bixbyite In2O3 (Ia-3), Mg substituting for In, q = 0, S = 1/2, 6-fold coordinated In site with a mean O–In distance of 2.19 Å, approximate C2 symmetry by HSE06 (remark: a lower, rearranged state exists) -> spin population summed over all In atoms -0.02 electrons, spin population summed over all Mg atoms -0.01 electrons, spin population summed over all O atoms 1.03 electrons